DFT results

Crystal  Symmetry  System  Method  Average nearest-neighbor outward relaxation at the defect site [Å]  Maximum atomic displacement in the host lattice [Å]
HfFe$_4$Pd  F$\bar{4}$3m  neutral vacant hafnium site, 24-atom cell  r2SCAN  -0.022  0.034
CdZnSeTe  P1  neutral vacant tellurium site (site 1 of 4), 32-atom cell  r2SCAN  -0.325  1.466
Ti$_4$Zr$_2$C$_5$  R$\bar{3}$m  neutral vacant carbon site (5-fold site), 33-atom cell  r2SCAN  -0.034  0.257
W4MoGe5Si5  Cm  neutral W-on-Si antisite (site 4 of 5), 30-atom cell  r2SCAN  0.018  0.059
MgY2AlN  P4/mmm  neutral Y-on-Al antisite, 30-atom cell  r2SCAN  0.083  0.132
Mg3RhPd2Ga3  P-62m  neutral Rh-on-Mg antisite, 27-atom cell  r2SCAN  -0.093  0.363
SrMgZn$_2$Ge$_2$  P$\bar{3}$m1  neutral magnesium-on-germanium antisite, 24-atom cell  PBEsol  0.060  0.242
Ca$_2$Pt$_4$AgGa$_3$  P$\bar{4}$m2  neutral vacant gallium site (8-fold site), 30-atom cell  r2SCAN  0.057  0.229